Calculated properties

Calculations on monoclinic MnFe3Co in Cm with PBEsol yield a length of lattice vector a of 11.51 Å, a b of 3.947 Å, a unit-cell parameter c of 2.406 Å, a mass per unit volume of 8.638 g/cc, an average nearest-neighbor distance ⟨dNN⟩ of 2.406 Å and a β angle of the conventional unit cell of 98.19 degrees.

With r²SCAN, we obtain for TaMo10 in C2/m a length of lattice vector a of 13.04 Å, a b of 4.470 Å, a unit-cell parameter c of 6.891 Å, a mass per unit volume of 10.88 g/cc, an average nearest-neighbor distance ⟨dNN⟩ of 2.720 Å and a β angle of the conventional unit cell of 120.0 degrees.